Computed values

When MgC2 (P4_2/mnm) is calculated with DFT (r2SCAN), the volume per atom is 12.7 Å^3/atom.